Computed values

We ran PET-OMAD-S+D3(BJ) (machine-learned potential) on HfZrO4 (Cmmm) (+3% uniaxial strain along [001], other dimensions held) and found that its strain energy per atom is 15.18 meV/atom and its uniaxial normal stress (compression negative) is 12.82 GPa.
When a two-dimensional (2D) nanosheet of chromium oxybromide (+3% biaxial strain in its plane) is calculated with PBEsol, the mean NN distance is 2.166 Å, the height difference Δz between the highest and lowest atoms is 5.200 Å, the distance from bromine to the closest atom in its first coordination shell is 2.465 Å and the longest Br–X distance (X = first-shell neighbor) is 2.465 Å.